With HISS, we obtain for Sr3Sn2O7 in Cmcm a calculated widest band gap in the vicinity of the Fermi level of 5.096 eV and a calculated energy gap between occupied and unoccupied states of 5.096 eV.

With evGW@r2SCAN, we obtain for BaCaSn2O6 in Pmn21 a calculated widest band gap in the vicinity of the Fermi level of 3.979 eV and a calculated energy gap between occupied and unoccupied states of 3.979 eV.

With HSE06, we obtain for Si substituting for Al (site 2 of 2) in Ga2Al2BAs5 in R3m (1 in 8) a calculated widest band gap in the vicinity of the Fermi level of 0.902 eV and a calculated energy gap between occupied and unoccupied states of 0.000 eV.

Calculations on a neutral Hf-on-Pb antisite in Tl2PbHfS4 in C2/c (32-atom cell) with HSE06 (remark: doubtful: the moment doesn't fit the electron count, so bands are partly filled on this k-mesh) yield a calculated widest band gap in the vicinity of the Fermi level of 1.016 eV, a calculated energy gap between occupied and unoccupied states of 0.000 eV, a total magnetic moment per cell of 1 μ_B and a maximum atom-resolved spin moment of 0.298 μ_B.

Calculations on a neutral oxygen vacancy (site 1 of 3) in Ruddlesden-Popper SrGd2Al2O7 (48-atom cell) with HSE06 yield a calculated widest band gap in the vicinity of the Fermi level of 4.285 eV, a calculated energy gap between occupied and unoccupied states of 0.228 eV, a total magnetic moment per cell of 56 μ_B and a maximum atom-resolved spin moment of 6.931 μ_B.

Calculations on a neutral N vacancy (site 1 of 4) in Y6ScAlN8 in P2/m (32-atom cell) with r2SCAN yield a calculated widest band gap in the vicinity of the Fermi level of 0.527 eV and a calculated energy gap between occupied and unoccupied states of 0.000 eV.

When GaP (F-43m) is measured, the band gap is 2.2 eV (p-type). Calculations on W substituting for Ga in zinc-blende GaP in F-43m (1 in 16) with HSE06 (remark: doubtful) yield a calculated widest band gap in the vicinity of the Fermi level of 0.631 eV.

With DD-RSH-CAM, we obtain for a germanium substitutional on gallium in GaNbO4 in I-4 (1 in 4) a calculated widest band gap in the vicinity of the Fermi level of 5.647 eV, a calculated energy gap between occupied and unoccupied states of 3.210 eV, a total magnetic moment per cell of 1 μ_B and a maximum atom-resolved spin moment of 0.304 μ_B.

With HSE06, we obtain for HgCoC4N4Se4 in I-4 (remark: doubtful: it relaxed to a cell whose proportions differ from the given one's by over 8%) a calculated widest band gap in the vicinity of the Fermi level of 3.213 eV, a calculated energy gap between occupied and unoccupied states of 3.213 eV and a maximum atom-resolved spin moment of 2.603 μ_B.

Calculations on a silver substitutional on gallium in Ga2S2Te in I4_1md (1 in 12) with HSE06 (remark: doubtful) yield a calculated widest band gap in the vicinity of the Fermi level of 1.332 eV.

In experiments on Gd2Ti2O7 (Fd-3m), the band gap is 3.5 eV (cubic pyrochlore) and the ordered moment is 7 μB (pyrochlore, polycrystal, for Gd, 0.8 K, on the ordered three quarters of Gd spins, intermediate phase, 160Gd-enriched, polarised neutron diffraction). Calculations on pyrochlore Gd2Ti2O7 with DD-RSH-CAM yield a calculated widest band gap in the vicinity of the Fermi level of 5.524 eV, a calculated energy gap between occupied and unoccupied states of 5.524 eV and a maximum atom-resolved spin moment of 6.897 μ_B.

When GeSe (Pnma) is measured, the band gap is 1.16 eV (orthorhombic). With rVV10, we obtain for alpha-GeSe a calculated widest band gap in the vicinity of the Fermi level of 0.845 eV and a calculated energy gap between occupied and unoccupied states of 0.845 eV.